[optB88-vdW] cubic cesium titanium iodide (remark: doubtful: it includes the strain energy of another functional's geometry): enthalpy of formation = -1.5 eV per atom
[r2SCAN+rVV10] TiVS3Se in Pm, no. 6: enthalpy of formation = -1.3 eV per atom